First-principles data

[r2SCAN] CaPdAl6 (P4/mmm): ΔH_f = -0.42 eV per atom
[r2SCAN] Ca₂RuNbO₆ (calcium ruthenium niobium oxide) (C2/m): ΔH_f = -2.70 eV per atom
[r2SCAN+rVV10] MoS₃Se₃Sn₂ (R3): ΔH_f = -0.50 eV per atom
[r2SCAN] CuCo₅Ge₃ (copper cobalt germanide) (P6₃/mcm) (remark: doubtful: it includes the strain energy of another functional's geometry): ΔH_f = -0.01 eV per atom
[MS2] Sr₂CuAuO₄ (strontium copper gold oxide) (C2/m) (remark: doubtful: it includes the strain energy of another functional's geometry): ΔH_f = -1.55 eV per atom
[PBEsol] Fe₂TlSe₂ (iron thallium selenide) (I4/mmm): ΔH_f = -0.21 eV per atom
[PBEsol] Co₆In₅Al intermetallic (Cmmm): ΔH_f = 0.02 eV per atom
[MS-PBEl] Ge₃S₂Sn₃Te₄ (Pm) (remark: doubtful: it includes the strain energy of another functional's geometry): ΔH_f = -0.13 eV per atom